First-principles data

Task: estimate the HSE06 on r²SCAN geometries result for a Ga atom (bonded to 5 O; 3.71 Å from the defect) at interstitial H (charge +1; as a hydroxyl; nearest metals In at 2.6 Å, Zn at 2.6 Å, Ga at 2.7 Å, In at 2.8 Å and Zn at 2.8 Å) in amorphous InGaZnO4 of low density (5.24 g/cm³) (remark: such values missed their lab check; a learned potential made the glass).
Answer: quadrupole coupling C_Q of ⁷¹Ga 9.8 MHz